Computed values

[r2SCAN+D3(BJ)-ATM] TiSrO3 (space group P2_1/m), +1.5% uniaxial strain along [001]: mean electronic relative permittivity = 3.338, long-wavelength refractive index (mean over directions) = 1.827 [measured: unstrained TiSrO3 (Pm-3m): electronic permittivity 6.2 (square of refractive index), refractive index 2.409 (single crystal, at 589 nm)]
[r2SCAN+D3(BJ)] Zn2MgTe3 (space group Cmc2_1): mean electronic relative permittivity = 6.611, long-wavelength refractive index (mean over directions) = 2.571
[r2SCAN+D4] InAlPAs (space group P3m1), +1.5% shear strain between [1-100] and [0001]: mean electronic relative permittivity = 8.890, long-wavelength refractive index (mean over directions) = 2.982
[r2SCAN+D3(BJ)] orthorhombic MgSiN2 (space group Pna2_1): mean electronic relative permittivity = 4.074, long-wavelength refractive index (mean over directions) = 2.018
[r2SCAN+D3(BJ)-ATM] AlCd2AgTe4 (space group I-42m), at 4.5 GPa: mean electronic relative permittivity = 7.516, long-wavelength refractive index (mean over directions) = 2.742
[DFT-PBEsol] SnAlNaTe3Se (space group P1): mean electronic relative permittivity = 7.465, long-wavelength refractive index (mean over directions) = 2.732
[DFT-PBEsol] Bi2Mg2BaO8 (space group R-3) (remark: doubtful): mean electronic relative permittivity = 5.124, long-wavelength refractive index (mean over directions) = 2.264
[SG4] Ag2MgGeS4 (space group I-4) (remark: doubtful): mean electronic relative permittivity = 6.537, long-wavelength refractive index (mean over directions) = 2.557
[DFT-PBEsol] NaIn2GaI4 (space group P2/m) (remark: doubtful): mean electronic relative permittivity = 7.254, long-wavelength refractive index (mean over directions) = 2.693
[DFT-PBEsol] InAg2BS4 (space group I-4), +2% biaxial strain in the (001) plane (remark: doubtful): mean electronic relative permittivity = 8.135, long-wavelength refractive index (mean over directions) = 2.852
[DFT-PBEsol] MgSr2Sb2 (space group Cmc2_1) (remark: doubtful): mean electronic relative permittivity = 10.05, long-wavelength refractive index (mean over directions) = 3.170
[DFT (LDA)] AgCs3Br4 (space group Pm-3m) (remark: doubtful): mean electronic relative permittivity = 3.640, long-wavelength refractive index (mean over directions) = 1.908
[DFT-PBEsol] AlZn2AgSe4 (space group I-42m) (remark: doubtful): mean electronic relative permittivity = 7.538, long-wavelength refractive index (mean over directions) = 2.745
[DFT-PBEsol] RhNaS2 (space group P-3m1), +2% uniaxial strain along [11-20], other dimensions held (remark: doubtful): mean electronic relative permittivity = 11.55, long-wavelength refractive index (mean over directions) = 3.398
[DFT-PBEsol] CsI2 (space group C2/m), +2% biaxial strain in the (100) plane, other dimensions held: mean electronic relative permittivity = 4.357, long-wavelength refractive index (mean over directions) = 2.087
[DFT-PBEsol] ordered Cs0.5Rb0.5AuTeSe2 (space group C2) (remark: doubtful): mean electronic relative permittivity = 10.31, long-wavelength refractive index (mean over directions) = 3.211
[DFT-r2SCAN] Mo2ZnCaO8 (space group I-4): mean electronic relative permittivity = 4.387, long-wavelength refractive index (mean over directions) = 2.095, birefringence (extraordinary less ordinary index) = -0.023
[DFT-PBEsol] Ga6InP7 (space group R3m), at 2 GPa (remark: doubtful): mean electronic relative permittivity = 10.63, long-wavelength refractive index (mean over directions) = 3.260
[SG4] AlScSi2O7 (space group C2): mean electronic relative permittivity = 3.410, long-wavelength refractive index (mean over directions) = 1.847
[SOGGA] scheelite WSrO4 (space group I4_1/a), +1.5% uniaxial strain along [110]: mean electronic relative permittivity = 3.562, long-wavelength refractive index (mean over directions) = 1.887 [measured: unstrained WSrO4 (scheelite, I41/a): refractive index 1.8897 (single crystal, at 632.8 nm, in the basal plane, minimum deviation prism)]
[GAM] HgNaSbO4 (space group I-4): mean electronic relative permittivity = 3.579, long-wavelength refractive index (mean over directions) = 1.892
[r2SCAN+D3(BJ)-ATM] ordered Cd0.25Zn0.75S (space group R3m), at 6 GPa: mean electronic relative permittivity = 5.484, long-wavelength refractive index (mean over directions) = 2.342, birefringence (extraordinary less ordinary index) = 0.052
[DFT-r2SCAN] CaS3 (space group P-421m): mean electronic relative permittivity = 6.432, long-wavelength refractive index (mean over directions) = 2.536
[DFT-PBEsol] Zn4O3S (space group I-42m), at 12 GPa (remark: doubtful): mean electronic relative permittivity = 5.633, long-wavelength refractive index (mean over directions) = 2.373